| Formula | Symmetry | Method | Remark | Result |
|---|---|---|---|---|
| Rb₂U₂O₇ (rubidium diuranate) | C2/m | r2SCAN | - | volumetric mass density 6.13 g/cc; energy above the convex hull of competing phases 43 meV/atom; E_coh 5.96 eV per atom |
| BaCs₂F₄ | I4/mmm | r2SCAN, of the electrons alone, at long wavelengths | - | birefringence magnitude 0.024; refr. index 1.467 |
| CCo₂Ir₄Os₃ | P3̄m1 | PBEsol | - | formation energy from the elements 0.09 eV per atom |
| AgNiSr₄ | Pmc2₁ | r2SCAN, from the optical spectrum | - | conduction-electron plasma energy 2.62 eV |
| Sm2MoSiO8 | I-4 | r2SCAN | 4f moments left out | net spin moment 0.00 μB/atom |
| AsSbZn | Pna2₁ | r2SCAN+D4 | - | V/N 26.8 Å³/atom |
| In₂LiMg | F4̄3m | PBEsol | - | net spin moment 0.00 μB/atom |
| Co3O4 | Fd-3m | r2SCAN+U | - | lowest q = 0 optical vibrational frequency among the two magnetically ordered states 202 cm^-1; spin-phonon frequency shift Δω at Γ 11 cm^-1 |